Computed values

Crystal	Symmetry	Functional	Cell volume per atom [Å^3/atom]
AsBiGa₂Sn₄	I4̄, #82	BEEF-vdW	33.8